Calculated properties

When a Si dangling bond (backed by two O and one Si) near the interface of SiO2 on Si(001) (model 2) (0.9 Å into the amorphous SiO2 from interface 1, total charge 0, reaction: Si-H + NH3 → Si-NH2 + H2) is calculated with HISS (remark: one path at one site in one model; not checked against measurements), the forward activation energy is 1.47 eV, the reverse energy barrier is 0.98 eV and the total-energy change from initial to final state is 0.49 eV.
When an O vacancy near the interface of HfSiO4 on Si(001) (0.4 Å into the amorphous HfSiO4 from interface 1, the upper (001) face of Si against HfSiO4, total charge +2, reaction: H in the O vacancy + H on a nearby anion → the vacancy + H2) is calculated with hybrid DFT (HSE06) (remark: one path at one site in one model; the reactants have a lower arrangement; not checked against measurements), the forward activation energy is 0.99 eV and the total-energy change from initial to final state is 0.34 eV.